Simulation summary

DFT-PBEsol predicts that Mg2HgZnS4 (P3m1) has a m_h* (harmonic average over directions) of 0.419 mₑ, a shear modulus (VRH average) of 19.40 GPa, a VRH Young's modulus of 52.69 GPa, an elastic tensor component C11 of 87.68 GPa and an elastic tensor component C12 of 49.93 GPa.
mTASK predicts that ScSeH (P-6m2) has a m_h* (harmonic average over directions) of 0.208 mₑ.
DFT-PBEsol gives NaAgGa2Te4 (I-4) a m_h* (harmonic average over directions) of 0.220 mₑ, a shear modulus (VRH average) of 8.09 GPa, a VRH Young's modulus of 22.60 GPa, a Γ-point frequency of the computational cell's topmost phonon branch of 204.4 cm^-1, a Poisson's ratio from the Hill-averaged bulk and shear moduli of 0.397 and an isotropic aggregate V_P of 3.039 km/s.
rSCAN gives K2Li2PbO4 (C2/m) a m_h* (harmonic average over directions) of 2.872 mₑ.
DFT-HSE06 predicts that SrCaAl4O8 (Pm) (remark: doubtful) has a m_h* (harmonic average over directions) of 1.001 mₑ.
DFT-r2SCAN predicts that Ba2Ca2SiGeS8 (Pm) has a m_h* (harmonic average over directions) of 0.875 mₑ and a Γ-point frequency of the computational cell's topmost phonon branch of 552.5 cm^-1.
LMBJ gives Al2CO (R-3m) a m_h* (harmonic average over directions) of 0.693 mₑ.
DFT-PBEsol gives BeMg3SeTeS2 (Cm) a m_h* (harmonic average over directions) of 0.563 mₑ, a shear modulus (VRH average) of 18.74 GPa, a VRH Young's modulus of 50.38 GPa, a Γ-point frequency of the computational cell's topmost phonon branch of 497.4 cm^-1, a ΔE_mix vs. Cm BeMg3SeTe3 and Cm BeMg3SeS3 of -29.24 meV/atom and a Poisson's ratio from the Hill-averaged bulk and shear moduli of 0.345.
PBEsol+U gives BeCd4S5 (I-4m2) a m_h* (harmonic average over directions) of 0.336 mₑ.
DFT (LDA) predicts that CsNaNb2O6 (Pm) (remark: doubtful) has a m_h* (harmonic average over directions) of 1.605 mₑ.
DFT-r2SCAN predicts that PbCdSn2S4 (C2/m) has a m_h* (harmonic average over directions) of 0.219 mₑ.
mBEEF gives NaAgS (F-43m) a m_h* (harmonic average over directions) of 0.426 mₑ.